| Formula | Symmetry | Method | Average volume per atom [A^3/atom] |
|---|---|---|---|
| V3Cr5 | P4/mmm, tetragonal | DFT (r2SCAN) | 11.9 |